TiW2NbSi4 [Pmm2], +0.8% uniaxial strain along [100] by DFT-PBE => atomic volume 15.3 Å³/atom